Calculated properties

a-Si$_2$N$_2$O, reaction Si-O + HBr → Si-Br + H-O of one molecule with one Si-O bond, one typical bond, r = 1.6 Å, θ(Si–O–Si) = 145°, nearest neighbors of attacked Si: 3 O and 1 N, of leaving O: 2 Si
functional: PBE0-D3(BJ) on r²SCAN+rVV10 geometries
remark: a learned potential made the glass; the attacked bond doesn't fully break
calculated zone-center band gap of the transition-state supercell: 4.61 eV
calculated product-state energy gap of the cell at the Gamma point: 5.04 eV